Computed values

| crystal | symmetry | theory | ΔE$_f$ [eV per atom] |
|---|---|---|---|
| Ir$_3$La$_5$Ba | C2/m | r²SCAN | -0.64 |
| CoFeSi | P$\bar{6}$2m | r²SCAN | -0.28 |
| WBiO$_4$ | P2/c | r2SCAN+U | -1.82 |
| In2WO7 | I4/m | r2SCAN+rVV10 | -1.77 |